DFT results

According to r2SCAN on r2SCAN+rVV10 geometries, a P atom (in Cl2P; bonded to 2 Cl, and to Ge of the surface) of reacted PCl3 (split into Cl2P (on Ge) and Cl (on Ge)) on bare Ge(100) p(2×2) surface with tilted dimers (coverage 0.78 per nm²) (remark: other products may be lower; less sure, as electrons probably drifted into a level that the hole pulls down) has a Bader charge of P (with the core hole, counting its charge) of 0.42 e and an adsorbate's gain of Bader electrons with the core hole (which overstates the charge transfer) of 0.65.
At the r2SCAN on r2SCAN+rVV10 geometries level, a P atom (bonded to 3 Cl, and to Ru of the surface) of intact adsorbed PCl3 on Ru(0001) with 1 ML of H in fcc sites (coverage 0.99 per nm²) shows a Bader charge of P (ground state) of 1.71 e, a Bader charge of P (with the core hole, counting its charge) of 0.73 e and an adsorbate's gain of Bader electrons with the core hole (which overstates the charge transfer) of 1.04.
At the r²SCAN level, P on Ru's site in amorphous Ru50Ta50 (mean over sites) (remark: a learned potential made the glass) shows a Bader charge of P of -0.92 e, a Bader volume of P of 15.1 Å³, a magnetic moment of P of 0 μB and a distance from P to its nearest atom of 2.35 Å.